Simulation summary

LDA predicts that NiCoZrSi2 (I-4m2) (+2% uniaxial deformation along [001], cell otherwise fixed) has a density of states within about 0.2 eV of the Fermi level of 0.689 states/eV per atom, a spin polarisation near the Fermi level of 4.93 % and a largest spin moment on one atom of 0.481 μB.
HSE06 predicts that PdBaSiGe2 (I4mm) has a density of states within about 0.2 eV of the Fermi level of 0.324 states/eV per atom, a shear modulus (Hill average) of 40.84 GPa, a Young's modulus (Hill average) of 104.8 GPa, an elastic constant C11 of 123.0 GPa, an elastic constant C12 of 61.39 GPa and an elastic constant C13 of 56.70 GPa.
rVV10 predicts that Ru3WTa2 (Amm2) has a density of states within about 0.2 eV of the Fermi level of 0.774 states/eV per atom.
r2SCAN+rVV10+SOC predicts that CuTi2Ge (P4/mmm) (-0.5% (001) biaxial strain) has a density of states within about 0.2 eV of the Fermi level of 0.916 states/eV per atom, a mean Fermi velocity of 2.755 10⁵ m/s, an energy relative to the unstrained cell of 0.233 meV/atom and a mean in-plane stress, positive in tension of -0.598 GPa.
HSE06 predicts that CuPd3Fe2 (P4/mmm) has a density of states within about 0.2 eV of the Fermi level of 0.293 states/eV per atom, a spin polarisation near the Fermi level of -37.16 % and a largest spin moment on one atom of 3.542 μB.
HSE06 predicts that GaCuNi2 (P4/mmm) has a density of states within about 0.2 eV of the Fermi level of 0.214 states/eV per atom.
r²SCAN gives ZnIrBa2N (P4/mmm) ([110] axis strained uniaxially by +1%) a density of states within about 0.2 eV of the Fermi level of 0.442 states/eV per atom, an energy relative to the unstrained cell of 0.291 meV/atom and a uniaxial stress, positive in tension of 0.355 GPa.
r²SCAN gives PbSnSr2Si (Pm) (+2.4% (010) biaxial strain) a density of states within about 0.2 eV of the Fermi level of 0.430 states/eV per atom, an energy relative to the unstrained cell of 9.751 meV/atom and a mean in-plane stress, positive in tension of 1.852 GPa.